{"compound": "InAlSc6N8", "space_group": "#6", "method": "B3LYP", "remark": "doubtful: it includes the strain energy of another functional's geometry", "mixing enthalpy with respect to P21/m Sc3InN4 and P21/m Sc3AlN4 [meV atom⁻¹]": 16.88}